Simulation summary

Crystal; Space group; Theory; Remark; Result
Hf₂Pd₃Au; P4mm, #99; r2SCAN meta-GGA; -; "C11 227 GPa; C12 162 GPa; C13 128 GPa; C33 290 GPa; C44 69.8 GPa; C66 111 GPa"
Mg2Pd4CuSb; R-3m; r2SCAN meta-GGA; -; "C11 200 GPa; C12 97.5 GPa; C13 85.3 GPa; C33 199 GPa; C44 27.2 GPa; C14 -31.1 GPa"
Ti₅AuSb₃; P6₃/mcm, #193; r2SCAN meta-GGA; -; "C11 228 GPa; C12 92.3 GPa; C13 63.5 GPa; C33 253 GPa; C44 58.1 GPa"
NiAu2Zn3; P4/mmm; r2SCAN meta-GGA; -; "C11 156 GPa; C12 142 GPa; C13 138 GPa; C33 156 GPa; C44 57.8 GPa; C66 66.6 GPa"
Zr₃SnN₂; P6₃/mmc, #194; r2SCAN meta-GGA; -; "C11 315 GPa; C12 101 GPa; C13 119 GPa; C33 295 GPa; C44 110 GPa"
Zn₂Sn₂AsP₃; C2, #5; r2SCAN meta-GGA; -; "C44 54.1 GPa; C55 37.7 GPa; C66 54.2 GPa; C15 -12.1 GPa; C25 0.0 GPa; C35 13.1 GPa"
LaNi₂GeP; I4mm, #107; r2SCAN meta-GGA; -; "C11 233 GPa; C12 67.5 GPa; C13 82.9 GPa; C33 145 GPa; C44 80.6 GPa; C66 56.7 GPa"
SnRuS; P2₁/c, #14; r2SCAN meta-GGA; -; "C11 193 GPa; C12 92.6 GPa; C13 66.7 GPa; C22 227 GPa; C23 82.1 GPa; C33 211 GPa"
Ca₂RhF₈; C2/m, #12; r2SCAN meta-GGA; -; "C11 140 GPa; C12 25.2 GPa; C13 61.3 GPa; C22 129 GPa; C23 40.1 GPa; C33 129 GPa"
GeSb3Te6; P21/m; r²SCAN+rVV10; elastically unstable; "C44 1.3 GPa; C55 10.8 GPa; C66 10.7 GPa; C15 4.3 GPa; C25 4.5 GPa; C35 -3.1 GPa"
BaRhSn3; I4mm; r2SCAN meta-GGA; -; "C11 112 GPa; C12 39.6 GPa; C13 50.3 GPa; C33 111 GPa; C44 29.4 GPa; C66 34.3 GPa"
VPd₈; I4/mmm, #139; r2SCAN meta-GGA; -; "C11 280 GPa; C12 104 GPa; C13 159 GPa; C33 228 GPa; C44 96.0 GPa; C66 37.8 GPa"
C21H13CdNO4; P-1; r²SCAN+rVV10; -; "C24 0.8 GPa; C25 -7.7 GPa; C26 -6.4 GPa; C34 -0.3 GPa; C35 -16.4 GPa; C36 -4.7 GPa"
Y₆Ag₅Ga; Cmmm, #65; r2SCAN meta-GGA; -; "C11 117 GPa; C12 44.3 GPa; C13 55.0 GPa; C22 117 GPa; C23 54.3 GPa; C33 107 GPa"
mercury(II) tellurite; P1̄, #2; r2SCAN meta-GGA; -; "C11 62.1 GPa; C12 29.1 GPa; C13 15.7 GPa; C22 59.7 GPa; C23 13.2 GPa; C33 59.2 GPa"
MnSn₄Te₅; I4, #79; r²SCAN+rVV10; -; "C11 110 GPa; C12 25.3 GPa; C13 4.9 GPa; C33 94.4 GPa; C44 16.2 GPa; C66 29.6 GPa"
cadmium selenate; Pmn2₁, #31; r2SCAN meta-GGA; -; "C11 123 GPa; C12 48.5 GPa; C13 58.1 GPa; C22 75.4 GPa; C23 27.4 GPa; C33 89.2 GPa"
Sc₂Pt₄AlSi; Amm2, #38; r2SCAN meta-GGA; -; "C11 369 GPa; C12 139 GPa; C13 98.6 GPa; C22 211 GPa; C23 160 GPa; C33 226 GPa"
Ba₂Zn₂Si; C2/m, #12; r2SCAN meta-GGA; -; C46 0.2 GPa
strontium hexaferrite (SrFe₁₂O₁₉); -; r²SCAN+U; -; "C11 305 GPa; C12 158 GPa; C13 114 GPa; C33 271 GPa; C44 69.7 GPa"
SrBiMnFeO₆; R3, #146; r²SCAN+U; -; "C11 281 GPa; C12 124 GPa; C13 84.1 GPa; C33 255 GPa; C44 85.4 GPa; C14 12.1 GPa"
La3IrNSe; P21/m; r²SCAN+rVV10; -; "C11 70.3 GPa; C12 42.1 GPa; C13 29.5 GPa; C22 108 GPa; C23 28.1 GPa; C33 73.9 GPa"
Y₆SnBi₂Te₃; C2/m, #12; r²SCAN+rVV10; -; C46 -9.5 GPa
Ca₃Ir₂C; C2/c, #15; r2SCAN meta-GGA; -; "C11 147 GPa; C12 48.4 GPa; C13 80.0 GPa; C22 119 GPa; C23 48.8 GPa; C33 114 GPa"